Calculated properties

At the HSE06@PBE level, the (0001) Cd2 P2 Sr1 surface in #164 (7.3 Å film) shows an ionisation energy of 4.63 eV. At the PBE level, the (110) Al1 As1 surface (12.2 Å film) shows an ionisation energy of 5.32 eV. When Al1 As1 (F-43m) is measured, the ionisation energy is 6 eV.